Computed values

Zn3MoN4 in Pmn21 by r²SCAN → gravimetric heat capacity at constant volume (298 K) 0.431 J g⁻¹ K⁻¹
β-cadmium diphosphide by r²SCAN → gravimetric heat capacity at constant volume (298 K) 0.376 J g⁻¹ K⁻¹
orthorhombic Ga4CaSrO8 in Imm2 by r²SCAN → gravimetric heat capacity at constant volume (298 K) 0.500 J g⁻¹ K⁻¹
orthorhombic strontium tellurate in Pbcn by r²SCAN → gravimetric heat capacity at constant volume (298 K) 0.404 J g⁻¹ K⁻¹
trigonal Cd2Na14O9 in P-3 by r²SCAN → gravimetric heat capacity at constant volume (298 K) 0.796 J g⁻¹ K⁻¹
PdSe2Br6 in P-1 by r2SCAN+rVV10 → gravimetric heat capacity at constant volume (298 K) 0.290 J g⁻¹ K⁻¹
orthorhombic BeCsF3 in Pnma by r²SCAN → gravimetric heat capacity at constant volume (298 K) 0.489 J g⁻¹ K⁻¹
monoclinic LaVP2O8 in C2 by r2SCAN+U → gravimetric heat capacity at constant volume (298 K) 0.519 J g⁻¹ K⁻¹
orthorhombic CdErCsTe3 in Cmcm by r2SCAN+rVV10 → gravimetric heat capacity at constant volume (298 K) 0.185 J g⁻¹ K⁻¹
Na2ZrSe3 in C2/m by r²SCAN → gravimetric heat capacity at constant volume (298 K) 0.383 J g⁻¹ K⁻¹
tetragonal Zr2La2O5S2 in I4/mmm by r²SCAN → gravimetric heat capacity at constant volume (298 K) 0.380 J g⁻¹ K⁻¹
tetragonal Al2MnTe4 in I-4 by r2SCAN+rVV10 → gravimetric heat capacity at constant volume (298 K) 0.264 J g⁻¹ K⁻¹
monoclinic Pu2C3N6 in C2/m by r²SCAN → gravimetric heat capacity at constant volume (298 K) 0.303 J g⁻¹ K⁻¹
MnGa2MoO6 in C2/c by r2SCAN+U → gravimetric heat capacity at constant volume (298 K) 0.490 J g⁻¹ K⁻¹
tetragonal GaAg2BS4 in I-4 by r²SCAN → gravimetric heat capacity at constant volume (298 K) 0.403 J g⁻¹ K⁻¹
YTiO3F in C2/m by r²SCAN → gravimetric heat capacity at constant volume (298 K) 0.569 J g⁻¹ K⁻¹